Simulation summary

Q: What does r2SCAN ΔSCF give for the H(i)–Be(Al) pair in wurtzite AlN (charge 0, atom: Be with 3 N at 1.72 Å and 3 Al at 2.59 Å, part of the defect) (remark: such values missed their lab check, which had only other elements; functionals differ on Be's initial-state shifts)?
A: The initial-state Be 1s binding-energy shift with respect to the Be_Al defect with charge -1 is 0.65 eV and the core-hole screening contribution to the Be 1s binding-energy shift with respect to substitutional Be_Al with charge -1 is 0.20 eV.